amorphous In-Ga-Zn oxide (In:Ga:Zn = 1:3:2), In atom (bonded to 6 O; 2.78 Å from the defect) at an O vacancy (charge +2; the missing O was bonded to 1 In, 2 Ga and 1 Zn; nearest metals In at 2.1 Å, Zn at 2.3 Å, Ga at 2.4 Å, Ga at 2.4 Å and In at 2.8 Å) by LAK on r2SCAN geometries (remark: such values missed their lab check, which had only other elements; a learned potential made the glass) → ¹¹⁵In quadrupolar coupling constant C_Q 301 MHz
amorphous oxide of In and Zn in the atomic ratio 1:2, In atom (bonded to 6 O; 3.88 Å from the defect) at an O vacancy holding one H (charge -1; as H on metal; the missing O was bonded to 3 In and 2 Zn; nearest metals In at 1.8 Å, Zn at 2.1 Å, In at 2.3 Å, In at 2.8 Å and Zn at 2.9 Å) by HSE06 on r2SCAN geometries (remark: such values missed their lab check, which had only other elements; a learned potential made the glass; it may ionize in a larger cell; metals trap two of the electrons, and in HSE06 such forms are almost never as stable as charge +1) → ¹¹⁵In quadrupolar coupling constant C_Q -184 MHz
amorphous oxide of In and Zn in the atomic ratio 5:1, In atom (bonded to 6 O at 2.09 to 2.45 Å), quenched structure 3, no defects by DFT-r2SCAN (remark: such values missed their lab check, which had only other elements; a learned potential made the glass) → ¹¹⁵In quadrupolar coupling constant C_Q -313 MHz, electric field gradient asymmetry parameter 0.40
amorphous oxide of In and Ga in the atomic ratio 1:2, In atom (neighbours O at 2.04, 2.07, 2.14, 2.18 and 2.38 Å; nearest metal Ga at 2.91 Å; 3.25 Å from the defect) at an O vacancy (charge +2; the missing O was bonded to 1 In and 2 Ga; nearest metals Ga at 2.1 Å, Ga at 2.4 Å, Ga at 2.8 Å, In at 3.2 Å and Ga at 3.4 Å) by DFT-r2SCAN (remark: such values missed their lab check, which had only other elements; a learned potential made the glass; includes a lasting rearrangement of the glass) → ¹¹⁵In quadrupolar coupling constant C_Q 427 MHz, electric field gradient asymmetry parameter 0.62
amorphous InGaZnO4, In atom (bonded to 6 O; 3.83 Å from the defect) at an O vacancy with one H 2.3 Å away (charge +1; as H on metal; the missing O was bonded to 1 In, 1 Ga and 2 Zn; the metals nearest to the vacant site are Ga at 2.0 Å, Zn at 2.2 Å, Zn at 2.4 Å, In at 3.0 Å and Ga at 3.1 Å) by LAK on r2SCAN geometries (remark: such values missed their lab check, which had only other elements; a learned potential made the glass) → ¹¹⁵In quadrupolar coupling constant C_Q 160 MHz
a-In–Ga–Zn–O with cation ratio In:Ga:Zn = 3:1:1, In atom (bonded to 5 O; 3.52 Å from the defect) at an O vacancy (charge +2; the missing O was bonded to 2 In and 1 Ga; nearest metals Ga at 2.1 Å, In at 2.2 Å, In at 2.3 Å, In at 3.1 Å and Zn at 3.4 Å) by DFT-r2SCAN (remark: such values missed their lab check, which had only other elements; a learned potential made the glass) → ¹¹⁵In quadrupolar coupling constant C_Q -241 MHz, electric field gradient asymmetry parameter 0.12
a-In–Ga–Zn–O with cation ratio In:Ga:Zn = 2:3:1, In atom (bonded to 6 O; 3.92 Å from the defect) at an O vacancy holding one H (charge +1; as H on metal; the missing O was bonded to 3 In and 1 Ga; nearest metals In at 2.3 Å, In at 2.4 Å, Ga at 2.4 Å, In at 2.5 Å and Ga at 2.8 Å) by HSE06 on r2SCAN geometries (remark: such values missed their lab check, which had only other elements; a learned potential made the glass) → ¹¹⁵In quadrupolar coupling constant C_Q -250 MHz
a-In–Ga–Zn–O with cation ratio In:Ga:Zn = 1:4:1, In atom (bonded to 7 O; to 6 O without the defect; 2.78 Å from the defect) at interstitial H (charge +1; as a hydroxyl; nearest metals Zn at 2.4 Å, In at 2.7 Å, In at 2.8 Å, Zn at 2.9 Å and Ga at 3.2 Å) by LAK on r2SCAN geometries (remark: such values missed their lab check, which had only other elements; a learned potential made the glass) → ¹¹⁵In quadrupolar coupling constant C_Q -306 MHz
amorphous oxide of In and Ga in the atomic ratio 3:1, In atom (bonded to 6 O; 3.96 Å from the defect) at interstitial H (charge +1; as a hydroxyl; nearest metals In at 2.5 Å, In at 2.7 Å, In at 2.9 Å, In at 3.0 Å and In at 3.1 Å) by LAK on r2SCAN geometries (remark: such values missed their lab check, which had only other elements; a learned potential made the glass) → ¹¹⁵In quadrupolar coupling constant C_Q -139 MHz
amorphous In-Ga-Zn oxide (In:Ga:Zn = 2:1:3), In atom (bonded to 5 O; 3.99 Å from the defect) at interstitial H (charge +1; as a hydroxyl; nearest metals Zn at 2.3 Å, Zn at 2.5 Å, Zn at 2.5 Å, Zn at 2.6 Å and Ga at 2.8 Å) by DFT-r2SCAN (remark: such values missed their lab check, which had only other elements; a learned potential made the glass) → ¹¹⁵In quadrupolar coupling constant C_Q 206 MHz, electric field gradient asymmetry parameter 0.88
amorphous In-Zn oxide (In:Zn = 1:3), In atom (neighbours O at 2.09, 2.12, 2.22 and 2.31 Å; H at 1.75 Å; nearest metal In at 3.13 Å; 1.75 Å from the defect) at an O vacancy holding two H (charge +2; as one H on metal and a hydroxyl; the missing O was bonded to 3 In and 1 Zn; nearest metals Zn at 1.7 Å, In at 2.0 Å, In at 2.6 Å, In at 3.0 Å and In at 3.6 Å) by DFT-r2SCAN (remark: such values missed their lab check, which had only other elements; a learned potential made the glass) → ¹¹⁵In quadrupolar coupling constant C_Q -258 MHz, electric field gradient asymmetry parameter 0.79
amorphous oxide of In and Ga in the atomic ratio 2:1, In atom (with a share of the trapped electrons; neighbours O at 2.15, 2.16, 2.21, 2.29 and 2.50 Å; nearest metal In at 3.01 Å; 2.0 Å from the defect) at an O vacancy (charge 0; the missing O was bonded to 3 In and 1 Ga; nearest metals In at 2.0 Å, In at 2.1 Å, In at 2.1 Å, Ga at 2.3 Å and Ga at 4.0 Å) by HSE06 on r2SCAN geometries (remark: such values missed their lab check, which had only other elements; a learned potential made the glass; it may ionize in a larger cell) → ¹¹⁵In quadrupolar coupling constant C_Q -174 MHz, electric field gradient asymmetry parameter 0.44
amorphous In-Zn oxide (In:Zn = 2:1), In atom (bonded to 5 O; to 6 O without the defect; 2.49 Å from the defect) at an O vacancy (charge 0; the missing O was bonded to 4 In; nearest metals In at 2.0 Å, In at 2.0 Å, In at 2.5 Å, In at 2.6 Å and In at 3.3 Å) by LAK on r2SCAN geometries (remark: such values missed their lab check, which had only other elements; a learned potential made the glass; it may ionize in a larger cell; includes a lasting rearrangement of the glass) → ¹¹⁵In quadrupolar coupling constant C_Q 276 MHz
amorphous In2O3, In atom (bonded to 6 O; 3.97 Å from the defect) at an O vacancy holding one H (charge -1; as H on metal; the missing O was bonded to 3 In; nearest metals In at 1.7 Å, In at 1.9 Å, In at 2.2 Å, In at 3.3 Å and In at 3.7 Å) by DFT-r2SCAN (remark: such values missed their lab check, which had only other elements; a learned potential made the glass; the structure isn't a minimum in HSE06; it may ionize in a larger cell; metals trap two of the electrons, and in HSE06 such forms are almost never as stable as charge +1) → ¹¹⁵In quadrupolar coupling constant C_Q 186 MHz, electric field gradient asymmetry parameter 0.77
amorphous In-Ga-Zn oxide (In:Ga:Zn = 4:1:1), In atom (bonded to 6 O at 2.11 to 2.29 Å), defect-free, quenched sample 6 by DFT-r2SCAN (remark: such values missed their lab check, which had only other elements; a learned potential made the glass) → ¹¹⁵In quadrupolar coupling constant C_Q 112 MHz, electric field gradient asymmetry parameter 0.65
amorphous In-Ga-Zn oxide (In:Ga:Zn = 2:1:1), In atom (neighbours O at 2.16, 2.18, 2.22, 2.24 and 2.37 Å; H at 1.77 Å; nearest metal Ga at 2.89 Å; 1.77 Å from the defect) at interstitial H (charge -1; as H on metal; nearest metals In at 1.8 Å, In at 2.7 Å, Zn at 2.8 Å, Zn at 2.9 Å and Zn at 3.5 Å) by LAK on r2SCAN geometries (remark: such values missed their lab check, which had only other elements; a learned potential made the glass; usually not the lowest form at this charge) → ¹¹⁵In quadrupolar coupling constant C_Q -209 MHz, electric field gradient asymmetry parameter 0.47
amorphous In-Ga-Zn oxide (In:Ga:Zn = 5:1:6), In atom (with a share of the trapped electrons; neighbours O at 2.06, 2.13 and 2.15 Å; nearest metal In at 2.73 Å; 2.67 Å from the defect) at interstitial H (charge -1; as a hydroxyl; nearest metals Zn at 2.6 Å, In at 2.7 Å, Ga at 2.8 Å, Zn at 2.8 Å and In at 2.8 Å) by LAK on r2SCAN geometries (remark: such values missed their lab check, which had only other elements; a learned potential made the glass; it may ionize in a larger cell; metals trap two of the electrons, and in HSE06 such forms are almost never as stable as charge +1; the sign means little, as η is near 1) → ¹¹⁵In quadrupolar coupling constant C_Q 236 MHz, electric field gradient asymmetry parameter 0.92
amorphous In-Ga-Zn oxide (In:Ga:Zn = 10:1:1), In atom (bonded to 5 O; 2.97 Å from the defect) at interstitial H (charge -1; as a hydroxyl; nearest metals In at 2.7 Å, In at 2.8 Å, In at 2.8 Å, In at 3.0 Å and In at 3.0 Å) by HSE06 on r2SCAN geometries (remark: such values missed their lab check, which had only other elements; a learned potential made the glass; metals trap two of the electrons, and in HSE06 such forms are almost never as stable as charge +1; includes a lasting rearrangement of the glass) → ¹¹⁵In quadrupolar coupling constant C_Q 209 MHz
amorphous oxide of In and Ga in the atomic ratio 1:1, In atom (bonded to 5 O; 2.93 Å from the defect) at an O vacancy (charge +2; the missing O was bonded to 3 In; nearest metals In at 2.7 Å, In at 2.7 Å, Ga at 2.8 Å, In at 2.9 Å and In at 3.2 Å) by DFT-r2SCAN (remark: such values missed their lab check, which had only other elements; a learned potential made the glass) → ¹¹⁵In quadrupolar coupling constant C_Q 260 MHz, electric field gradient asymmetry parameter 0.74
a-In–Ga–Zn–O with cation ratio In:Ga:Zn = 2:1:2, In atom (bonded to 6 O at 2.12 to 2.35 Å), quenched structure 6, no defects by HSE06 on r2SCAN geometries (remark: such values missed their lab check, which had only other elements; a learned potential made the glass) → ¹¹⁵In quadrupolar coupling constant C_Q 99 MHz
a-In–Ga–Zn–O with cation ratio In:Ga:Zn = 1:1:2, In atom (bonded to 6 O at 2.12 to 2.36 Å), quenched structure 8, no defects by HSE06 on r2SCAN geometries (remark: such values missed their lab check, which had only other elements; a learned potential made the glass; the sign means little, as η is near 1) → ¹¹⁵In quadrupolar coupling constant C_Q -168 MHz
a-In–Ga–Zn–O with cation ratio In:Ga:Zn = 1:2:1, In atom (bonded to 6 O; 3.96 Å from the defect) at interstitial H (charge -1; as H on metal; nearest metals Ga at 1.6 Å, Ga at 1.8 Å, Ga at 2.8 Å, In at 3.0 Å and Ga at 3.2 Å) by DFT-r2SCAN (remark: such values missed their lab check, which had only other elements; a learned potential made the glass; usually not the lowest form at this charge) → ¹¹⁵In quadrupolar coupling constant C_Q -183 MHz, electric field gradient asymmetry parameter 0.47
amorphous oxide of In and Ga in the atomic ratio 1:5, In atom (bonded to 5 O; 3.54 Å from the defect) at interstitial H (charge -1; as a hydroxyl; nearest metals Ga at 2.3 Å, Ga at 2.7 Å, Ga at 2.7 Å, Ga at 2.7 Å and In at 2.8 Å) by DFT-r2SCAN (remark: such values missed their lab check, which had only other elements; a learned potential made the glass; metals trap two of the electrons, and in HSE06 such forms are almost never as stable as charge +1; includes a lasting rearrangement of the glass) → ¹¹⁵In quadrupolar coupling constant C_Q -203 MHz, electric field gradient asymmetry parameter 0.60
amorphous oxide of In and Zn in the atomic ratio 1:1, In atom (bonded to 6 O; 3.89 Å from the defect) at interstitial H (charge +1; as a hydroxyl; nearest metals Zn at 2.5 Å, Zn at 2.5 Å, Zn at 2.5 Å, In at 2.7 Å and In at 2.8 Å) by HSE06 on r2SCAN geometries (remark: such values missed their lab check, which had only other elements; a learned potential made the glass; includes a lasting rearrangement of the glass) → ¹¹⁵In quadrupolar coupling constant C_Q -83 MHz
a-In–Ga–Zn–O with cation ratio In:Ga:Zn = 5:1:3, In atom (bonded to 5 O; 3.89 Å from the defect) at an O vacancy with one H 3.8 Å away (charge -1; as H on metal; the missing O was bonded to 1 Ga and 2 Zn; the metals nearest to the vacant site are In at 1.6 Å, In at 1.8 Å, Zn at 1.9 Å, Zn at 3.5 Å and In at 3.6 Å) by LAK on r2SCAN geometries (remark: such values missed their lab check, which had only other elements; a learned potential made the glass; it may ionize in a larger cell; metals trap two of the electrons, and in HSE06 such forms are almost never as stable as charge +1) → ¹¹⁵In quadrupolar coupling constant C_Q -190 MHz
a-In–Ga–Zn–O with cation ratio In:Ga:Zn = 3:2:1, In atom (bonded to 6 O; 2.71 Å from the defect) at interstitial H (charge +1; as a hydroxyl; nearest metals Ga at 2.5 Å, In at 2.7 Å, Zn at 2.8 Å, Ga at 3.1 Å and In at 3.1 Å) by DFT-r2SCAN (remark: such values missed their lab check, which had only other elements; a learned potential made the glass; includes a lasting rearrangement of the glass) → ¹¹⁵In quadrupolar coupling constant C_Q -199 MHz, electric field gradient asymmetry parameter 0.63